Q: What does r2SCAN+D3(BJ)-ATM give for As substituting for S in Rb2Cu2STe (Amm2) (1 in 6)?
A: The ΔE_sub is 2.29 eV.

Task: estimate the PBEsol result for a neutral palladium vacancy defect (Vac_{Pd}) (4-fold site) in tetragonal AgPd₃Ba₂Sb₄ (P4̄m2, tetragonal) (relative to the pure elements, supercell of 30 atoms).
Answer: formation energy 1.05 eV

Task: estimate the HSE06+D3(BJ) result for a neutral selenium-on-tellurium antisite defect (Se_{Te}) (site 1 of 2) in trigonal Nb₂SSeTe₂ (P3m1, trigonal) (24-site supercell) (remark: doubtful: the cells may differ in a second way, such as a distortion that only some of them made, so their differences needn't come from the stated change).
Answer: N(E) within ~0.4 eV of E_F 0.421 states/eV per atom

Q: What does r2SCAN give for the (110) surface of Ti5Te4 (I4/m) (7.1 Å film)?
A: The theoretical bandgap energy is 0.00 eV.

Q: What does MACE-MPA-0 (machine-learned potential) give for a neutral oxygen vacancy defect (Vac_{O}) in cubic barium aluminum tantalate (Fm3̄m, cubic) (relative to the pure elements, supercell of 40 atoms)?
A: The formation energy is 6.26 eV.

Task: estimate the r2SCAN result for the (101̄0) surface of hexagonal Ti₂Si (P6₃/mmc, hexagonal) (t_film = 3.8 Å).
Answer: average distance from each atom to its closest neighbor 2.562 Å, z_max − z_min of the slab's atomic positions 2.660 Å and minimum nearest-neighbour distance 2.519 Å

Task: estimate the r2SCAN result for monoclinic Ta₂FeInO₈ (Cm, monoclinic).
Answer: mean atomic volume 13.6 Å³/atom

Q: What does PET-OMat-S (machine-learned potential) give for ScAuAg (P4/nmm) (remark: without LO-TO splitting)?
A: The highest-frequency Γ mode without LO–TO splitting is 223 cm-1.

Q: What does r2SCAN+SOC give for antimony-site arsenic (As_{Sb}) (3-fold site) in kagome metal potassium vanadium antimonide (1/15 substitution)?
A: The ΔE_sub is -0.38 eV.

Task: estimate the optB88-vdW result for trigonal Sn₂Sc₆Si (P31m, trigonal).
Answer: N(E) within ~0.4 eV of E_F 1.327 states/eV per atom

Task: estimate the SevenNet-0 (machine-learned potential) result for a neutral zirconium-on-aluminum antisite defect (Zr_{Al}) in trigonal Al₃Cu₂PdZr₃ (P31m, trigonal) (relative to the pure elements, supercell of 27 atoms).
Answer: formation energy 1.47 eV

Task: estimate the HSE03 result for hexagonal Al₂AgPtTi₂ (P6̄m2, hexagonal).
Answer: N(E) within ~0.2 eV of E_F 0.638 states/eV per atom